[HSE06 on r2SCAN geometries] amorphous InGaZnO₄ with a low mass density of 5.24 g cm⁻³, Ga atom (bonded to 4 O at 1.80 to 1.87 Å), defect-free, quenched sample 1 (remark: such values missed their lab check; a learned potential made the glass): gallium-71 quadrupolar coupling C_Q = -14.7 MHz